Computed values

crystal; space group; system; method; electron work function [eV]
TiTaCu; P4/nmm; (100)-oriented surface, t_film = 8.0 Å; DFT-r2SCAN; 3.61
TiNbMo2N4; P-6m2; (11-20)-oriented surface, t_film = 5.7 Å; BEEF-vdW; 3.87